Within r²SCAN, monoclinic Li<sub>8</sub>CdTl<sub>3</sub> (space group Cm) is found to have a D<sub>calc</sub> of 5.76 g/cm3, a signed distance to the hull of all other phases (positive above) of 11 meV atom⁻¹, an atomization energy per atom of 1.92 eV per atom and a DOS at E<sub>F</sub> of 0.32 per eV per atom.
wurtz-stannite Li<sub>2</sub>CdSnS<sub>4</sub> was studied in r²SCAN+rVV10, where its D<sub>calc</sub> equals 3.45 g/cm3, its signed distance to the hull of all other phases (positive above) equals -11 meV atom⁻¹ and its atomization energy per atom equals 3.54 eV per atom.
Within r²SCAN+U, Fe4Ti2O9 (space group Cc) is found to have a D<sub>calc</sub> of 4.92 g/cm3 and a signed distance to the hull of all other phases (positive above) of 27 meV atom⁻¹.
In the lab, Ca2MnO4 (I4/mmm) shows a density of 4.067 g/cm³ (K2NiF4 type, powder, 298 K, from measured lattice constants, X-ray density). Within r²SCAN, tetragonal dicalcium manganate (space group I4/mmm) is found to have a D<sub>calc</sub> of 4.11 g/cm3 and a signed distance to the hull of all other phases (positive above) of 5 meV atom⁻¹.
orthorhombic Au<sub>3</sub>AsSe<sub>4</sub> (space group Pmn2<sub>1</sub>) was studied in r²SCAN+rVV10, where its D<sub>calc</sub> equals 7.77 g/cm3, its signed distance to the hull of all other phases (positive above) equals 145 meV atom⁻¹ and its atomization energy per atom equals 3.09 eV per atom.
tetragonal MgZn<sub>3</sub>Se<sub>4</sub> (space group I-42m) was studied in r²SCAN, where its D<sub>calc</sub> equals 4.72 g/cm3, its signed distance to the hull of all other phases (positive above) equals 11 meV atom⁻¹ and its atomization energy per atom equals 3.02 eV per atom.
B2 ScIr (space group Pm-3m) was studied in r²SCAN, where its D<sub>calc</sub> equals 11.88 g/cm3, its signed distance to the hull of all other phases (positive above) equals -122 meV atom⁻¹, its atomization energy per atom equals 6.70 eV per atom and its DOS at E<sub>F</sub> equals 0.19 per eV per atom.
trigonal Sm<sub>6</sub>Ge<sub>3</sub>Se<sub>14</sub> (space group P3) was studied in r²SCAN+rVV10, where its D<sub>calc</sub> equals 6.46 g/cm3 and its signed distance to the hull of all other phases (positive above) equals -2 meV atom⁻¹.
In the lab, ScB2 (P6/mmm) shows a density of 3.67 g/cm³ (hexagonal). AlB2-type ScB2 (space group P6/mmm) was studied in r²SCAN, where its D<sub>calc</sub> equals 3.67 g/cm3, its signed distance to the hull of all other phases (positive above) equals -463 meV atom⁻¹, its atomization energy per atom equals 6.37 eV per atom and its DOS at E<sub>F</sub> equals 0.28 per eV per atom.
trigonal InSnSb (space group P3m1) was studied in r²SCAN+rVV10, where its D<sub>calc</sub> equals 5.63 g/cm3, its signed distance to the hull of all other phases (positive above) equals 19 meV atom⁻¹, its atomization energy per atom equals 3.06 eV per atom and its DOS at E<sub>F</sub> equals 0.00 per eV per atom.
orthorhombic MgGa<sub>2</sub>SnN<sub>4</sub> (space group Pmn2<sub>1</sub>) was studied in r²SCAN, where its D<sub>calc</sub> equals 5.59 g/cm3, its signed distance to the hull of all other phases (positive above) equals 21 meV atom⁻¹ and its atomization energy per atom equals 4.28 eV per atom.
tetragonal Ba<sub>3</sub>InN (space group P4/mbm) was studied in r²SCAN, where its D<sub>calc</sub> equals 5.12 g/cm3, its signed distance to the hull of all other phases (positive above) equals 84 meV atom⁻¹, its atomization energy per atom equals 3.18 eV per atom and its DOS at E<sub>F</sub> equals 0.49 per eV per atom.
monoclinic Ge<sub>2</sub>SeS (space group P2<sub>1</sub>/m) was studied in r²SCAN+rVV10, where its D<sub>calc</sub> equals 4.76 g/cm3, its signed distance to the hull of all other phases (positive above) equals 30 meV atom⁻¹ and its atomization energy per atom equals 3.72 eV per atom.
orthorhombic Li<sub>2</sub>PtO<sub>2</sub> (space group Immm) was studied in r²SCAN, where its D<sub>calc</sub> equals 7.66 g/cm3 and its atomization energy per atom equals 4.37 eV per atom.
Within r²SCAN+U, Na2CuFeO4 (space group P2/m) is found to have a D<sub>calc</sub> of 4.60 g/cm3 and a signed distance to the hull of all other phases (positive above) of 27 meV atom⁻¹.
Experiment gives Bi2(SO4)3 (phase not stated) a density of 5.08 g/cm³. monoclinic bismuth(III) sulfate (space group C2/c) was studied in r²SCAN, where its D<sub>calc</sub> equals 4.83 g/cm3, its signed distance to the hull of all other phases (positive above) equals -38 meV atom⁻¹ and its atomization energy per atom equals 4.26 eV per atom.